DFT results

- vacant In site near the interface of Al₂O₃ with In-terminated InP(001), 9.4 Å into the InP from interface 2, the lower cation-terminated (001) face of InP against Al2O3, at a site bonded to 4 P: HSE06 (remark: one site in one model; a metastable level; this method missed its lab check) vertical level above valence band of InP (charge -2 to -3) 1.46 eV, relaxation energy after the vertical transition (charge -2 to -3) 0.45 eV, vertical level above valence band of InP (charge -3 to -2) 0.75 eV, relaxation energy after the vertical transition (charge -3 to -2) 0.26 eV, mass-weighted displacement ΔQ between the charge states (-2/-3) 4.7 amu^½ Å